First-principles data

Calculations on Zr3C (space group R-3m) with r2SCAN meta-GGA yield an E_f of -0.47 eV atom⁻¹. With r²SCANh, we obtain for Ba24LiN8F23 (space group Cm) an E_f of -2.77 eV atom⁻¹. Calculations on ScYS3 (121) (space group Pnma) with r²SCAN+rVV10 yield an ionization energy of 6.19 eV. With r2SCAN meta-GGA, we obtain for Sn2InCuCo2Ta2Hf (120) (space group Amm2) a surface energy σ of 1.20 J/m2. With r2SCAN meta-GGA, we obtain for CdRbAs (space group P4/nmm) an E_f of -0.54 eV atom⁻¹. Calculations on Pt4Ni7Te (001) (space group I4/mmm) (slab: large) with RPBE yield a RPBE-calculated hydrogen adsorption energy ΔE_H* of 0.02 eV. With r²SCAN+rVV10, against HSE06's band edges, we obtain for a hydrogen interstitial in TaAuCuAgTe4 (space group P-42m) a donor level below the CBM of 1.10 eV, an E_A − E_V of 0.32 eV, a deepest defect level measured from the nearest band edge of 0.32 eV and a formation energy of H_i⁺ at the VBM of 1.50 eV. Calculations on Mn4Y8Ba5O21 (space group I4/m) with r²SCAN+U yield a calculated E_gap of 2.39 eV.